Q: What does DFT (PBEsol) give for the Nb-Ag-Pd compound Nb8Ag3Pd (C2/m, no. 12)?
A: The density of states within about 0.4 eV of the Fermi level is 0.635 states/eV per atom, the shear modulus (Hill average) is 69.05 GPa, the Young's modulus (Hill average) is 183.0 GPa, the highest zone-centre vibration of the computed cell is 247.0 cm⁻¹, the energy of mixing from Nb2Pd and Nb2Ag in the Fmmm structure is -1.470 meV/atom and the Poisson's ratio (Hill average) is 0.325.

Q: What does N12-SX give for Hg2SiGeTe2 (Pm, no. 6)?
A: The density of states within about 0.4 eV of the Fermi level is 0.229 states/eV per atom.

Q: What does r2SCAN meta-GGA give for the Fe-Ga-Zn compound Fe3GaZn2 (P6/mmm, no. 191) (fixed Fe3GaSn2 cell)?
A: The density of states within about 0.4 eV of the Fermi level is 0.816 states/eV per atom, the highest zone-centre vibration of the computed cell is 275.9 cm⁻¹ and the largest spin moment on one atom is 2.732 μB.

Task: estimate the DFT (PBEsol) result for the Pt-Rh-Au compound Pt2Rh3Au4 (Fmm2, no. 42) (remark: doubtful).
Answer: density of states within about 0.4 eV of the Fermi level 1.309 states/eV per atom

Task: estimate the DFT-LDA result for Ga4Al2N4SbP (Cm, no. 8) (-1.5% isotropic strain within the (100) plane).
Answer: density of states within about 0.4 eV of the Fermi level 0.093 states/eV per atom

Task: estimate the DFT (PBEsol) result for the Sr-Ir-Zn compound SrIrZn2 (Cm, no. 8).
Answer: density of states within about 0.4 eV of the Fermi level 0.485 states/eV per atom

Task: estimate the DFT (PBEsol) result for the Li-Hf-Zn compound Li2HfZn3 (P4/mmm, no. 123).
Answer: density of states within about 0.4 eV of the Fermi level 0.494 states/eV per atom

Task: estimate the PBEsol+SOC result for the copper indium iron sulfide Cu3In2FeS6 (C2, no. 5) (remark: not the ground state).
Answer: density of states within about 0.4 eV of the Fermi level 0.367 states/eV per atom, largest spin moment on one atom 3.144 μB and largest orbital moment on one atom, in size 0.055 μB

Task: estimate the DFT (PBEsol) result for the Sr-Hg compound SrHg2 (Cmmm, no. 65) (remark: doubtful: the cell's symmetry or starting geometry may have kept it from a lower structure).
Answer: density of states within about 0.4 eV of the Fermi level 0.596 states/eV per atom and highest zone-centre vibration of the computed cell 132.7 cm⁻¹

Task: estimate the HSE06 hybrid DFT result for tetragonal perovskite SrNbO3 (I4/mcm, no. 140).
Answer: density of states within about 0.4 eV of the Fermi level 0.214 states/eV per atom

Q: What does DFT (PBEsol) give for Be2TeO (P-4m2, no. 115)?
A: The density of states within about 0.4 eV of the Fermi level is 0.146 states/eV per atom.

Q: What does HSE06 hybrid DFT give for ordered Mo2Si0.25Ge0.75 (P422, no. 89)?
A: The density of states within about 0.4 eV of the Fermi level is 0.618 states/eV per atom, the highest zone-centre vibration of the computed cell is 423.6 cm⁻¹ and the energy of mixing from Mo2Si and Mo2Ge in the I4/mcm structure is 6.869 meV/atom.

Task: estimate the AM05 result for nine-layer rhombohedral BaRuO3 (shear strain of +5.4% between the [1-100] and [11-20] directions).
Answer: density of states within about 0.4 eV of the Fermi level 0.588 states/eV per atom, energy relative to the unstrained cell 6.958 meV/atom and shear stress 2.932 GPa

Task: estimate the DFT (PBEsol) result for CdSnAsSb (Cm, no. 8).
Answer: density of states within about 0.4 eV of the Fermi level 0.111 states/eV per atom

Q: What does r2SCAN+SOC give for the hafnium carbide Hf3C (Immm, no. 71)?
A: The density of states within about 0.4 eV of the Fermi level is 0.696 states/eV per atom.

Task: estimate the HSE06 hybrid DFT result for the Nb-Cu-Rh compound Nb2CuRh (C2/m, no. 12).
Answer: density of states within about 0.4 eV of the Fermi level 0.582 states/eV per atom and energy of mixing from NbRh and NbCu in the P2/m structure -25.59 meV/atom